{"compound": "neodymium oxytungstate", "space_group": "P2_12_12_1, orthorhombic", "method": "r2SCAN+U", "compression modulus [GPa]": 133}
{"compound": "Ge4MoO11", "space_group": "P-1, triclinic", "method": "HSE", "calculated band gap [eV]": 3.3}
{"compound": "W3MoRe2C6", "space_group": "P-6, hexagonal", "method": "r²SCAN", "cell volume per atom [Å3/atom]": 10}
{"compound": "L12 Ni3Ge", "space_group": "Pm-3m", "method": "r²SCAN", "E_f [eV atom⁻¹]": -0.2, "observed": "formation enthalpy = -117 kJ/mol"}
{"compound": "vanadium antimonate", "space_group": "I4_1md, tetragonal", "system": "temperature: 300, grain: 50", "method": "r2SCAN+U", "remark": "without scattering by spins", "lattice thermal conductivity along the most conductive direction at room temperature (BTE, r2SCAN+U) [W m-1 K-1]": 37.28, "orientation-averaged κph at room temperature with all elements monoisotopic (Boltzmann transport, r2SCAN with a Hubbard U correction) [W m-1 K-1]": 33.35, "r2SCAN+U phonon thermal conductivity in the a direction at room temperature from Boltzmann transport theory [W m-1 K-1]": 31.07, "κ_lat,b (300 K, BTE, r²SCAN+U) [W m-1 K-1]": 31.07, "r²SCAN+U Boltzmann transport lattice thermal conductivity κ_lat along [001] at room temperature [W m-1 K-1]": 37.28}
{"compound": "Ra4Ba2Hf5TiO18", "space_group": "P-3m1, trigonal", "method": "r²SCAN", "high-frequency relative permittivity": 4.61, "frequency of the lowest-lying optical mode [1/cm]": 61, "highest zone-centre vibrational frequency including the LO shift [1/cm]": 786}
{"compound": "wurtzite-kesterite silver zinc tin sulfide", "method": "an optimally tuned hybrid with spin-orbit coupling", "calculated band gap [eV]": 2.1}
{"compound": "TlOs2O2Br4", "space_group": "Cmmm, orthorhombic", "method": "r2SCAN+rVV10", "calculated density [g/cm3]": 7.46, "decomposition energy ΔEd (compound minus competing phases) [meV per atom]": 211, "atomization energy per atom [eV atom⁻¹]": 3.96, "total density of states (TDOS) at EF [per eV per atom]": 0.34}